First-principles data

RuCp2 adsorbed on Ru(10-15) precovered with 8.9 NH per nm², 1.69 nm² cell
functional: optB88-vdW//rev-vdW-DF2
remark: the same calculation in rev-vdW-DF2 missed its lab check on clean surfaces
adsorption energy (negative if bound): -1.03 eV

HCHO(ads) on Rh(100)
functional: RPBE//rev-vdW-DF2
remark: the same calculation in rev-vdW-DF2 missed its lab check
adsorption energy (negative if bound): -0.63 eV
formation energy (against CH4(g), H2O(g) and H2(g)): 1.73 eV

EtCpH adsorbed on Ir(100), EtCpH: 1-ethylcyclopentadiene
functional: rev-vdW-DF2
remark: this method missed its lab check
adsorption energy (negative if bound): -3.14 eV
formation energy (against CH4(g) and H2(g)): 3.96 eV

MoO2F2 adsorbed on the Mo(110) surface precovered with 10.7 × 10^14 Si atoms/cm², 1.12 nm² cell
functional: r2SCAN+rVV10//rev-vdW-DF2
remark: the same calculation in rev-vdW-DF2 missed its lab check on clean surfaces; the surface itself rearranges; an adsorbed state may be short-lived
adsorption energy (negative if bound): -2.94 eV